Calculated properties

Crystal  Case  Theory  Remark  Result
SrTiO3/LaScO3 superlattice (perovskite structure, (110) orientation)  1 and 1 cation planes in turn, stress-free, space group P21, pseudocubic axes a ≤ b  DFT-PBEsol  not checked against measurements  lattice parameter along the a axis 3.961 Å; b-axis lattice constant 3.964 Å; c-axis lattice constant 3.966 Å; formula-unit volume 62.27 Å^3; ⟨B–X–B⟩ angle (B = octahedral cation, X = bridging anion) 156.6 °; maximum angular distortion of the unit cell from 90° 0.6 °
B3 (zinc blende) Al0.75Sc0.25N substitutionally doped with 8.33 cation% Zn and 8.33 anion% O  stress-free, one quasi-random Al32Sc12Zn4N44O4 cell  DFT-PBEsol  not checked against measurements  cell parameter a 4.506 Å